Simulation summary

1. Co2Pt4Ni3 (C2/m): DFT-PBEsol formation enthalpy -0.04 eV/atom